First-principles data

PBEsol gives rock-salt MnO(001) surface (4.3 Å thin film) (remark: not the ground state) a mean distance to the nearest neighbour of 2.170 Å, a distance between the film's outermost nuclei of 2.228 Å and a shortest distance between two atoms of 2.170 Å. PBE gives MoP(11-20) surface [P-6m2, No. 187] (6.5 Å thin film) a mean distance to the nearest neighbour of 2.412 Å, a distance between the film's outermost nuclei of 5.123 Å and a shortest distance between two atoms of 2.377 Å. PBE gives RhSi(010) surface [P2_1/c, No. 14] (9.2 Å thin film) a mean distance to the nearest neighbour of 2.389 Å, a distance between the film's outermost nuclei of 7.509 Å and a shortest distance between two atoms of 2.332 Å. PBEsol predicts that NbTiGe4(110) surface [F222, No. 22] (4.3 Å thin film) has a mean distance to the nearest neighbour of 2.590 Å, a distance between the film's outermost nuclei of 3.713 Å and a shortest distance between two atoms of 2.550 Å. PBEsol predicts that PtBaSi3(100) surface [I4mm, No. 107] (8.8 Å thin film) has a mean distance to the nearest neighbour of 2.594 Å, a distance between the film's outermost nuclei of 6.936 Å and a shortest distance between two atoms of 2.357 Å. PBE predicts that epsilon-FeSi(001) surface (4.4 Å thin film) (remark: doubtful) has a mean distance to the nearest neighbour of 2.257 Å, a distance between the film's outermost nuclei of 2.862 Å and a shortest distance between two atoms of 2.257 Å. PBEsol gives Sn2AuPd2(11-20) surface [P3m1, No. 156] (4.4 Å thin film) a mean distance to the nearest neighbour of 2.719 Å, a distance between the film's outermost nuclei of 2.553 Å and a shortest distance between two atoms of 2.694 Å. PBE predicts that chalcopyrite SnMgAs2(110) surface (4.3 Å thin film) has a mean distance to the nearest neighbour of 2.559 Å, a distance between the film's outermost nuclei of 3.024 Å and a shortest distance between two atoms of 2.538 Å. PBE predicts that a slab cut parallel to the (001) plane of Al12Ta (thickness ~8 Å, In replacing the outermost Al atoms) has a mean distance to the nearest neighbour of 2.776 Å, a height between the outermost atoms of 7.645 Å and a distance from a replaced site to the nearest atom of the rest of the film of 2.844 Å. rev-vdW-DF2 predicts that a two-dimensional structure of GeSb2Se4 [R3m, No. 160] (layer count 2) has a mean distance to the nearest neighbour of 2.778 Å, a height between the outermost atoms of 23.63 Å and a mean spacing of the layers of 13.19 Å. PBEsol gives MoW2Si6(100) surface [C2/m, No. 12] (17.6 Å thin film) a mean distance to the nearest neighbour of 2.531 Å, a distance between the film's outermost nuclei of 17.13 Å and a shortest distance between two atoms of 2.357 Å. PBEsol gives Sn7S2Se5(100) surface [C2/m, No. 12] (8.4 Å thin film) a mean distance to the nearest neighbour of 2.723 Å, a distance between the film's outermost nuclei of 6.870 Å and a shortest distance between two atoms of 2.575 Å. PBEsol gives CdMgSe2(11-20) surface [P3m1, No. 156] (8.5 Å thin film) a mean distance to the nearest neighbour of 2.548 Å, a distance between the film's outermost nuclei of 6.907 Å and a shortest distance between two atoms of 2.489 Å. PBEsol predicts that baddeleyite TiO2(010) surface (4.9 Å thin film) has a mean distance to the nearest neighbour of 1.807 Å, a distance between the film's outermost nuclei of 4.383 Å and a shortest distance between two atoms of 1.779 Å. rev-vdW-DF2 predicts that a two-dimensional structure of Ge2SeTe [P2_1/m, No. 11] (layer number N = 1) has a mean distance to the nearest neighbour of 2.654 Å, a height between the outermost atoms of 8.777 Å, a lattice constant a of 4.081 Å and a lattice constant b of 4.297 Å. PBE predicts that Nb3Te4(0001) surface [P6_3/m, No. 176] (5.5 Å thin film) has a mean distance to the nearest neighbour of 2.736 Å, a distance between the film's outermost nuclei of 4.247 Å and a shortest distance between two atoms of 2.650 Å. PBEsol gives the (0001) surface of W4Re [R-3m] (4.5 Å film) a mean distance to the nearest neighbour of 2.481 Å, a distance between the film's outermost nuclei of 3.180 Å and a shortest distance between two atoms of 2.427 Å. PBEsol predicts that TiWO4(100) surface [I-4m2, No. 119] (5.9 Å thin film) has a mean distance to the nearest neighbour of 1.868 Å, a distance between the film's outermost nuclei of 5.824 Å and a shortest distance between two atoms of 1.749 Å. PBE gives MnNa2Cl4(010) surface [Pbam, No. 55] (12.0 Å thin film) a mean distance to the nearest neighbour of 2.586 Å, a distance between the film's outermost nuclei of 10.64 Å and a shortest distance between two atoms of 2.433 Å. PBEsol gives a two-dimensional structure of SbVTe4 a mean distance to the nearest neighbour of 2.725 Å, a height between the outermost atoms of 3.416 Å, a lattice constant a of 3.666 Å, a lattice constant b of 7.243 Å and a mean distance from Te to its 3 nearest neighbours of 2.824 Å. PBE gives GaBP2(11-20) surface [P3m1, No. 156] (7.1 Å thin film) a mean distance to the nearest neighbour of 2.041 Å, a distance between the film's outermost nuclei of 6.072 Å and a shortest distance between two atoms of 1.907 Å. PBEsol predicts that WC-type MoN(11-20) surface (8.5 Å thin film) has a mean distance to the nearest neighbour of 2.105 Å, a distance between the film's outermost nuclei of 6.994 Å and a shortest distance between two atoms of 2.064 Å. PBEsol gives Al2GaIn2As5(010) surface [Cm, No. 8] (6.2 Å thin film) a mean distance to the nearest neighbour of 2.486 Å, a distance between the film's outermost nuclei of 4.796 Å and a shortest distance between two atoms of 2.429 Å. PBE predicts that Sc2CN(110) surface [P4/mmm, No. 123] (11.5 Å thin film) has a mean distance to the nearest neighbour of 2.257 Å, a distance between the film's outermost nuclei of 9.269 Å and a shortest distance between two atoms of 2.165 Å.